Simulation summary

When the model's 3 O atoms bonded to two In, one Ga and one Zn in the amorphous InGa3Zn2O8 in a stack of amorphous HfO2 film on amorphous InGa3Zn2O8 is calculated with PBEsol on HSE06 geometries (remark: atoms' shifts narrowly missed their lab check; one small model of the interface), the mean initial-state O 1s binding-energy shift (relative to the mean line inside the amorphous InGa3Zn2O8) is -0.01 eV, the lowest initial-state O 1s binding-energy shift (relative to the mean line inside the amorphous InGa3Zn2O8) is -0.32 eV and the highest initial-state O 1s binding-energy shift (relative to the mean line inside the amorphous InGa3Zn2O8) is 0.17 eV.
When the initial uptake of methylsilane with no inhibitor on clean Si(100)-p(2×2) with buckled dimers vs. amorphous Al2O3 with 7.2 OH/nm² (10 Pa precursor partial pressure) is calculated with transition-state theory on HSE06-D3(BJ)//r2SCAN+rVV10 (no better than guessing on published processes) (remark: r2SCAN+rVV10 missed its lab check on sticking probabilities; first steps on ideal surfaces, not a film's selectivity; one patch of a glass that a learned potential made; the slab has a lower form; this approach missed its lab check on selectivity; uptake on Al2O3 may be too high; uptake on bare Si may be too low), the log10 of the uptake rate on bare Si over that on Al2O3 (400 °C) is 5.4 and the log10 of the uptake rate on bare Si over that on Al2O3 (500 °C) is 4.8.
When a Ga atom (bonded to 4 O; 3.99 Å from the defect) at an O vacancy (charge +2; the missing O was bonded to 1 Ga and 3 Zn; nearest metals Ga at 2.1 Å, Zn at 2.4 Å, Zn at 2.4 Å, Zn at 2.6 Å and Zn at 2.9 Å) in amorphous 1:3:6 indium-gallium-zinc oxide is calculated with LAK on r2SCAN geometries (remark: such values missed their lab check; a learned potential made the glass; includes a lasting rearrangement of the glass), the quadrupole coupling C_Q of ⁷¹Ga is 22.1 MHz.
We ran HSE06 on a substitutional zinc dopant adjacent to a substitutional zinc dopant in diamond cubic Si (charge +1, spin 1/2, about C2h symmetry, nucleus: Zn with 3 Si at 2.37 to 2.41 Å and 1 Zn at 2.77 Å, part of the defect, 2.37 Å from the atom with the most spin, mean of 2 alike) (remark: probably depends on the cell's size; sensitive to the k-mesh; the isotropic part lacks core polarization) and found that its principal ⁶⁷Zn hyperfine value (smallest in size) is -6.29 MHz, its principal ⁶⁷Zn hyperfine value (middle in size) is -20.5 MHz and its principal ⁶⁷Zn hyperfine value (largest in size) is -23.1 MHz.